(112) BaPdIn2 surface in Cmcm by r2SCAN => work function 3.3 eV
(013) VMo2Si6 surface in Immm by r2SCAN => surface energy 2.3 J/m2
Tl(IO3)(SeO4) in P-1 by r2SCAN+rVV10 => bulk modulus 27 GPa
CrNbMo2O10 in Pmn21 by r2SCAN+U => net magnetic moment 0.0 μB/atom